Formula & Space group & System & Method & Remark & Result & lab value \\
\hline
Sr3WO6 & Cc & - & r²SCAN, at 0 K, by one route & - & spontaneous polarisation 7.6 μC/cm² & - \\
Ba6Ga2TeO12 & Fmmm & (001) surface & band alignment in G0W0 (on r²SCAN's bands) & - & ionisation energy by G0W0 at the most stable face 4.51 eV; electron affinity by G0W0 0.04 eV & - \\
Cs3ReO5 & P3121 & - & HSE06 & - & computed least direct gap 4.31 eV; computed band gap with spin-orbit coupling 4.25 eV; density 5.41 g/cm³; energy above competing phases -113 meV/atom & - \\
SrLaAlGeO₆ & R3 & - & r²SCAN & - & net moment 0.00 μB per atom & - \\
Zn3Al4O9 & R3m & - & DD-r²SCANH with spin-orbit coupling & - & excess of the least direct gap over the band gap by DD-r2SCANH 0.00 eV & - \\
Tl2InSe3 & Ibam & (010) surface & r²SCAN+rVV10 & - & surface energy 0.34 J/m² & - \\
BiNbO₄ & C2/c & - & r²SCAN & - & density 7.68 g/cm³; energy above competing phases 17 meV/atom; cohesive energy 5.61 eV/atom & BiNbO4 (phase not stated): density = 7.297 g/cm³ (from XRD lattice parameters) \\
Dy₁₀TiSi₉O₃₄ & Cm & (0 1 0) face & r²SCAN & - & surface energy 1.43 J/m² & - \\
NbTe₂ & P6₃/mmc & - & r²SCAN+rVV10 & the magnetic order is undecided & largest atomic moment 0.63 μB; magnetisation 0.12 T; size of the spin polarisation at Fermi level 31 %; lead of parallel spins over the best other order 0.0 meV per magnetic atom & - \\
PaPt₂In & P6₃/mmc & - & r²SCAN & - & shear modulus 50 GPa; Young's modulus 135 GPa & - \\
RaBa(O₂)₂ & C2/m & (1 0 0) face & r²SCAN+rVV10 & - & semilocal electron affinity 1.76 eV; semilocal ionisation energy 4.56 eV & - \\
Nb3Sn2C2 & R-3m & - & PBEsol & - & mean surface energy of the equilibrium shape 0.74 J/m²; share of the equilibrium shape on its main form of face 60 %; flatness of the equilibrium shape 3.33; elongation of the equilibrium shape 1; sphericity of the equilibrium shape 0.69; formation energy of a 5 nm particle -0.316 eV per atom & - \\